First-principles data

PBEsol+D3(BJ) predicts that α-Bi (-1.5% uniaxial strain parallel to [11-20]) (remark: doubtful: the k-mesh, or the interpolation on it, may be too coarse) has an electronic DOS in a window of about ±0.2 eV centered on the Fermi energy of 0.115 states/eV per atom.
r2SCAN predicts that VTi5Al2 [R-3m] has an electronic DOS in a window of about ±0.2 eV centered on the Fermi energy of 0.633 states/eV per atom, a spin polarization ratio near the Fermi energy of -31.82 % and a largest local magnetic moment (spin contribution) of 2.100 μ_B.
HSE06 gives CaScSb2 [I4/mmm] (+3.6% biaxial strain in the (001) plane, other dimensions held) an electronic DOS in a window of about ±0.2 eV centered on the Fermi energy of 0.560 states/eV per atom, an E_strain of 21.49 meV/atom and a ⟨σ_∥⟩ (tension positive) of 3.084 GPa.
r2SCAN predicts that FeRe3 [P63/mmc] (keeping the Mn3Fe lattice) has an electronic DOS in a window of about ±0.2 eV centered on the Fermi energy of 0.701 states/eV per atom.
PBEsol predicts that PtLiBa [P4/nmm] (remark: doubtful) has an electronic DOS in a window of about ±0.2 eV centered on the Fermi energy of 0.479 states/eV per atom.
revTPSS gives D022 NbPd3 [I4/mmm] an electronic DOS in a window of about ±0.2 eV centered on the Fermi energy of 0.468 states/eV per atom and an average Fermi velocity of 4.549 10⁵ m/s.
rev-vdW-DF2 predicts that Hf2NbSe3Te3 [P3m1] has an electronic DOS in a window of about ±0.2 eV centered on the Fermi energy of 0.453 states/eV per atom.
HSE06 predicts that Ir3Sc4 [R-3m] (+1% uniaxial strain parallel to [11-20]) has an electronic DOS in a window of about ±0.2 eV centered on the Fermi energy of 0.552 states/eV per atom, an E_strain of 0.681 meV/atom and a longitudinal stress in uniaxial tension (+) or compression (−) of 1.167 GPa.